{"formula": "PtCoO2", "sg": "R-3m, rhombohedral", "case": "delafossite structure, in shear on (0001) along [0-110], other stresses relaxed", "xc": "RPBE", "true shear stress at a shear strain of 1.4% [GPa]": 1.08, "true shear stress at a shear strain of 3.5% [GPa]": 2.70, "true shear stress at a shear strain of 7% [GPa]": 5.47, "true shear stress at a shear strain of 10.5% [GPa]": 8.26, "true shear stress at a shear strain of 14% [GPa]": 11.2, "true shear stress at a shear strain of 17.5% [GPa]": 14.3}
{"formula": "monoclinic ZrO2", "sg": "P2_1/c, monoclinic", "case": "complex formed by substitutional Nb on the Zr site and substitutional Ga on the Zr site (Nb_Zr–Ga_Zr), charge +1, spin 1/2, about C1 symmetry, nucleus: Zr with 7 O at 2.04 to 2.31 Å, 2.31 Å from the atom with the most spin", "xc": "r2SCAN on HSE06 geometries", "remark": "a lower, rearranged state exists", "quadrupolar coupling constant of ⁹¹Zr [MHz]": -28.3, "Voronoi spin population of the atom [electrons]": -0.012}
{"formula": "amorphous phase of In-Ga-Zn-O with 3:1:1 cation stoichiometry", "case": "In atom (bonded to 6 O at 2.09 to 2.37 Å) (the lower in coupling of 2 such), pristine structure from quench run 6", "xc": "r2SCAN with semicore states", "remark": "such values missed their lab check, which had only other elements; a learned potential made the glass", "¹¹⁵In nuclear quadrupole coupling constant (C_Q) [MHz]": 205}
{"formula": "reactant complex of the gas-phase ligand exchange Cu(dmap)2 + Al(CH3)3 → Cu(dmap)(CH3) + Al(dmap)(CH3)2", "case": "doublet; dmap: 1-dimethylamino-2-propoxide", "xc": "PW6B95-D3(BJ)//ωB97X-D3(BJ)", "remark": "not checked against measurements", "ΔH_298 with respect to the isolated reactants [kJ mol⁻¹]": -153.5}
{"formula": "non-crystalline CaMgSi2O6", "case": "reaction Ca-O + H2 → Ca-H + H-O of one molecule with one Ca-O bond, one 2.47 Å bond taken as typical, Ca (attacked, 5 O neighbours) and O (leaving, 1 Si, 2 Mg and 1 Ca neighbours at 92°, 97° and 117° to the bond)", "xc": "r2SCAN+rVV10", "remark": "barely checked against measurements; a learned potential made the glass; other bonds change too; probably about 0.2 eV too low, to judge by coupled cluster on molecules; the search is unsure in glasses with a metal", "activation barrier ΔE‡ referenced to the molecule's most stable precursor state at the bond [eV]": 2.72}
{"formula": "reaction ScBr* + H* → Sc* + HBr* on Sc/Si-terminated ScSi(010) (axes c < a < b)", "xc": "optB88-vdW//rev-vdW-DF2", "remark": "this method puts whole depositions too far uphill", "ΔE_rxn (species adsorbed separately) [eV]": 3.18}
{"formula": "bare (111)-oriented rhodium surface", "case": "ordered monolayer of the phosphonic acid C11H25O4P (R-PO(OH)2 → RPO3H* + ½ H2, R = 11-hydroxyundecyl), grafting density 4.6 molecules/nm², 2 per simulation cell", "xc": "rev-vdW-DF2", "total number of gauche linkages in the tails [per cell]": 0, "number of adsorbate–surface bonds averaged over the molecules [per molecule]": 2, "mean molecule–substrate oxygen–rhodium bond distance [Å]": 2.12}
{"formula": "individual sulfur atom on otherwise adsorbate-free W2N(001) with a tetragonal β-Mo2N-type lattice", "xc": "transition-state theory on r2SCAN+rVV10 with rev-vdW-DF2's prefactor", "remark": "this method missed its lab check on barriers; the slab's magnetism may be an artefact; the surface is metastable, as it has a lower form", "jump rate per path in the next-easiest direction after the easiest at 25 °C [s⁻¹]": 2.2e-16, "jump rate per path in the next-easiest direction after the easiest at 100 °C [s⁻¹]": 1e-10, "jump rate per path in the next-easiest direction after the easiest at 250 °C [s⁻¹]": 0.00028, "jump rate per path in the next-easiest direction after the easiest at 400 °C [s⁻¹]": 1.0}